AlGaNAs in No. 156, neutral aluminum-on-gallium antisite defect, 36-atom cell, from the pure elements | r²SCAN | defect formation energy -1.23 eV
HfTi2CN2 in No. 44, (010) surface, 8.7 Å film | GGA-PBEsol | mean nearest-neighbour distance 2.077 Å | film thickness t from the outermost nuclear positions 6.611 Å | closest atom–atom distance 1.989 Å
Al3GaO6 in R3, neutral H interstitial, 40-atom cell, from the pure elements | WC (remark: doubtful: it includes the strain energy of another functional's geometry) | defect formation energy 3.39 eV
YTaMo2W2 in Imm2 | GGA-PBE | ΔHf 0.10 eV atom⁻¹